Computed values

β-Si3N4(0001) surface with 6.0 NH2/nm² and 6.0 NH/nm², reaction N-Zr(NH2)2(NMe2)* + NH3 → N-Zr(NH2)3* + HNMe2 (co-reactant's ligand exchange; following N-H* + Zr(NMe2)4 → N-Zr(NMe2)3* + HNMe2 and then N-Zr(NMe2)3* + NH3 → N-Zr(NH2)(NMe2)2* + HNMe2 and then N-Zr(NH2)(NMe2)2* + NH3 → N-Zr(NH2)2(NMe2)* + HNMe2; the grafted Zr is bonded to one N, one NH and one NH2 of the surface), 1.50 nm² supercell by r²SCAN+rVV10 => length of the new Zr-N bond in the product 2.08 Å
TiN(111) terminated by a full NH layer at the next N lattice sites, reaction N-H* + Zr(NMe2)4 → N-Zr(NMe2)3* + HNMe2 (first ligand exchange), 0.93 nm² surface cell by r²SCAN+rVV10 => length of the new Zr-N bond in the product 2.24 Å